trigonal TaPtS3Se (space group P3m1) by rVV10 -> E_f -0.7 eV/atom
tetragonal CaCu2GeSe4 (space group I-4) by DFT-PBEsol -> E_f -0.6 eV/atom
orthorhombic Y2TaN3O (space group Immm) by DFT (r2SCAN) -> E_f -2.0 eV/atom
monoclinic Co4In3Sn3 (space group P2/c) by PET-OMat-S (machine-learned potential) -> E_f 0.0 eV/atom